First-principles data

V (Pmma) by DFT (r2SCAN) => real permittivity ε′ at 633 nm 0.77, imaginary part of the dielectric constant at a wavelength of 633 nm 27
TlBa₂Cu₂AmO₇ (Pmm2, no. 25) by r2SCAN+U => nearest-neighbour Cu–O distance 1.95 Å, nearest-neighbour Tl–O distance 2.11 Å, nearest-neighbour Am–O distance 2.44 Å, nearest-neighbour Ba–O distance 2.63 Å
TaVW (Imma, no. 74) by DFT (r2SCAN) => nearest-neighbour V–V distance 2.55 Å, nearest-neighbour V–W distance 2.57 Å, nearest-neighbour Ta–W distance 3.01 Å
BiMg2VO6 (Cmcm) by DFT (r2SCAN) => density of states effective mass for electrons 3.3 m_0, CB effective density of states at 300 K 1.5e+20 cm^-3, ΔE to next CB 0.22 eV, mh 2.7 m_0, hole DOS effective mass 4.5 m_0, effective density of states in the valence band at 300 K 2.4e+20 cm^-3